Computed values

## ordered W0.5Mo0.5Ge0.5Si1.5 [P2_1/m, monoclinic], neutral Si-on-W antisite (Si_W), 24-atom cell
PBE results
mean outward shift of the defect site's first shell of neighbours: 0.032 Å
largest shift of a host atom: 0.208 Å

## WC-type TaC [P-6m2], (11-20) surface, 6.0 Å film
PBEsol results
density of states within about 0.2 eV of the Fermi level: 0.493 states/eV per atom

## YSi2NbO8 [I-4, tetragonal], N incorporated on the O sublattice (N_O) (site 1 of 2), 1 in 16
PBEsol results
net spin moment of the cell: 1 μB

## ordered PdSi0.75Ge0.25 [Pm, monoclinic]
MACE-MPA-0 (machine-learned potential) results
volume: 15.1 Å³/atom